Calculated properties

* pristine ruthenium (0001) substrate, surface Ru atom (bonded to 9 Ru, and to Cl and W of the adsorbate; 0.1 Å above the adsorbate-free surface's top heavy atom; one of 2 alike) beside reacted WCl5 (split into Cl3W (on Ru) and 2 × Cl (on Ru)), at a coverage of 0.99/nm²: r2SCAN ΔSCF on r2SCAN+rVV10 geometries (remark: its lab check passed, but had no case like this; other products may be lower) binding energy E_b of the ruthenium 3d5/2 level with respect to the Fermi energy after calibration to one experimental line 279.70 eV, Ru 3d5/2 binding energy shift relative to the substrate peak -0.30 eV, initial-state contribution to the Ru 3d5/2 core-level shift relative to the substrate peak -0.30 eV, final-state contribution to the Ru 3d5/2 core-level shift relative to the substrate peak 0.00 eV
* bare, unpassivated (110) RuAl, surface Ru atom (bonded to 6 Al and 4 Ru, and to Cl of the adsorbate; 0.1 Å above the adsorbate-free surface's top heavy atom; one of 5 alike) beside reacted TiCl4 (split into Cl3Ti (on Al and Ru) and Cl (on Al and Ru)), at a coverage of 1.00/nm²: RPBE ΔSCF on r2SCAN+rVV10 geometries (remark: its lab check passed, but had no case like this; its calibration, in a metal, may not carry over; other products may be lower) binding energy E_b of the ruthenium 3d5/2 level with respect to the Fermi energy after calibration to one experimental line 278.67 eV